DFT results

Calculations on IrAlLi4O6 [C2] with DFT-r2SCAN yield a cell volume per atom of 9 Å³/atom.
With DFT-r2SCAN, we obtain for Sn3FeCu2S8 [R-3m] a cell volume per atom of 20 Å³/atom.
With r²SCAN+rVV10, we obtain for KGaPo2 [I4/mcm] a cell volume per atom of 34 Å³/atom.
Calculations on LaY2Ag3 [P4/mmm] with DFT-r2SCAN yield a cell volume per atom of 25 Å³/atom.
Calculations on VICl [C2/m] with r²SCAN+U+rVV10 yield a cell volume per atom of 28 Å³/atom.
With DFT-r2SCAN, we obtain for InCuPt14 [Amm2] a cell volume per atom of 15 Å³/atom.
Calculations on Al5Ca [P6/mmm] with DFT-r2SCAN yield a cell volume per atom of 20 Å³/atom.
With DFT-r2SCAN, we obtain for LaGa3B4O12 [R32] a cell volume per atom of 10 Å³/atom.
With DFT-r2SCAN, we obtain for Co2Y5Sb [Fmmm] a cell volume per atom of 25 Å³/atom.
With DFT-r2SCAN, we obtain for RhAuSn4 [Pbam] a cell volume per atom of 22 Å³/atom.
Calculations on Au2Ba13 [P-1] with DFT-r2SCAN yield a cell volume per atom of 61 Å³/atom.
With DFT-r2SCAN, we obtain for Ca3Pd2Cu7 [R-3m] a cell volume per atom of 16 Å³/atom.
Calculations on RhMn3As4 [P2/m] with DFT-r2SCAN yield a cell volume per atom of 17 Å³/atom.
With DFT-r2SCAN, we obtain for Pt2Zr2Mg [P4/mbm] a cell volume per atom of 19 Å³/atom.
With DFT-r2SCAN, we obtain for TiCoAl [P-62m] a cell volume per atom of 14 Å³/atom.
Calculations on Ca2Pd3Sb [R-3m] with DFT-r2SCAN yield a cell volume per atom of 20 Å³/atom.
With DFT-r2SCAN, we obtain for CuRu3Hf4 [Pmmm] a cell volume per atom of 17 Å³/atom.
Calculations on NaRb5F6 [C2/m] with DFT-r2SCAN yield a cell volume per atom of 21 Å³/atom.
With DFT-r2SCAN, we obtain for Ti8CO3 [C2/m] a cell volume per atom of 12 Å³/atom.
With DFT-r2SCAN, we obtain for InZn16Sc2 [R3m] a cell volume per atom of 15 Å³/atom.
With r²SCAN+rVV10, we obtain for K6SBr2Cl2 [C2/m] a cell volume per atom of 37 Å³/atom.
Calculations on Al4Ir2Mn [R-3m] with DFT-r2SCAN yield a cell volume per atom of 15 Å³/atom.
Calculations on YTaIr2Al [I-4m2] with DFT-r2SCAN yield a cell volume per atom of 19 Å³/atom.
Calculations on YAg5Ga7 [Imm2] with DFT-r2SCAN yield a cell volume per atom of 18 Å³/atom.